{"formula": "RuCo2Ni2Si10", "sg": "I4/mmm, No. 139", "case": "point defect Sn_Si (next to 2 Co, 2 Ni and 6 Si), 5% Sn-doped", "xc": "r²SCAN", "average bond length at the dopant site (10 nearest neighbors) [angstrom]": 2.621, "relative change in volume per atom [%]": 2.644}
{"formula": "La2Cu2O5", "sg": "Pbam, No. 55", "case": "vanadium incorporated on the lanthanum sublattice, substituted fraction x = 1/8", "xc": "r²SCAN", "remark": "doubtful: the result may have an error that comes from the set-up or the analysis", "average bond length at the dopant site (10 nearest neighbors) [angstrom]": 2.453}
{"formula": "MgCu2Zn10", "sg": "P-1, No. 2", "case": "point defect Pt_Cu (site 2 of 2), substituted fraction x = 1/4", "xc": "r²SCAN", "average bond length at the dopant site (10 nearest neighbors) [angstrom]": 2.607, "relative change in volume per atom [%]": 1.534}
{"formula": "Y5Si3", "sg": "Fmmm", "case": "Ge substituting for Si (10-fold site), 1 in 12", "xc": "r²SCAN", "remark": "doubtful: the cells may differ in a second way, such as a distortion that only some of them made, so their differences needn't come from the stated change", "average bond length at the dopant site (10 nearest neighbors) [angstrom]": 3.223}